A C atom (in C5H9O2; bonded to 2 O and C) of reacted tBuCOOH (split into C5H9O2 (on Hf) and H (on O)) on hydroxylated (-111) surface of monoclinic HfO2 with 2.3 terminal and 2.3 bridging OH groups per nm² (0.76 nm⁻² coverage) was studied in r²SCAN+rVV10 (remark: other products may be lower), where its shortest bond length C-O equals 1.25 Å, its longest bond length C-O equals 1.28 Å, its bond length C-C equals 1.52 Å and its height above the adsorbate-free surface's top heavy atom equals 0.7 Å. Within r²SCAN+rVV10, a C atom (in a molecule with no bond to the surface; bonded to 2 O and C) of intact adsorbed EtCOOH on α-cristobalite SiO2(101) surface with 4.9 single silanol groups per nm² (0.61 nm⁻² coverage) is found to have a shortest bond length C-O of 1.23 Å, a longest bond length C-O of 1.32 Å, a bond length C-C of 1.50 Å and a height above the adsorbate-free surface's top heavy atom of 1.4 Å. Within r²SCAN+rVV10, a C atom (in CO2; bonded to 2 O, and to O of the surface) of reacted CO2 (turned into CHO3 (with OH from the slab, on Al)) on amorphous Al2O3 surface at a coverage of 7.2 OH per nm² (0.90 nm⁻² coverage) (remark: one small patch, and a learned potential made the glass; the surface is metastable, as it has a lower form; other products may be lower) is found to have a shortest bond length C-O of 1.24 Å, a longest bond length C-O of 1.28 Å, a bond length C-O (to the surface) of 1.34 Å and a height above the adsorbate-free surface's top heavy atom of 0.4 Å.